Computed values

Calculations on an atomically thin sheet of InGeTe (R3̄m, no. 166) (2 layers) with MACE-MPA-0+D3(BJ) (machine-learned potential) yield a cleavage energy of 0.30 J m-2.